Calculated properties

At the HSE level, a neutral Pd vacancy defect (Vac_Pd) (next to 4 Pd, 1 Ti and 9 Zn) in TiPd2Zn3 in P4mm, no. 99 (simulation box of 24 atoms) shows a density of states within about 0.4 eV of the Fermi energy of 0.358 states/eV per atom, an electron spin polarization in an energy window around EF of 1.46 %, a net magnetic moment of the simulation cell (spin only) of 2.563 μ_B and a highest spin magnetic moment among all atomic sites of 1.016 μ_B.
According to optB88-vdW, TiFePt2 in P4/mmm, no. 123 (remark: doubtful) has a density of states within about 0.4 eV of the Fermi energy of 0.569 states/eV per atom, an electron spin polarization in an energy window around EF of -77.42 % and a highest spin magnetic moment among all atomic sites of 2.369 μ_B.